Calculated properties

compound  symmetry  case  experiment  method  remark  calculated band gap [eV]
TiHf2NbO8  Pmmm  +2.4% biaxial strain in the (100) plane  -  DFT-PBEsol  -  0.00
Ge3 Hf1 O8  P4̄2m, no. 111  -  -  DFT-PBEsol  -  1.70
Al6 Nb1 Ti1  Cmmm, no. 65  -1% uniaxial strain along [100]  -  optB88-vdW  -  0.00
Ga1 In1 O3  Cm, no. 8  -  Ga1 In1 O3 (β-Ga2O3 type, C2/m): band gap = 3.3 eV (approximate)  PBE+D4  -  1.15
Bi1 Sb1 Se4 Sn1  R3m, no. 160  -  -  rev-vdW-DF2  doubtful: the gap is so narrow that the bands may be crossed or inverted  0.04
Ge2 Sb1 Sc1 Te5  P3m1, no. 156  -  -  HSE03  -  0.55
NbMo2N3  P-6m2  +1% biaxial strain in the (10-10) plane  -  DFT-PBEsol  -  0.00
C6 Ta4 Ti1 W1  C2/m, no. 12  -  -  DFT-PBE  -  0.00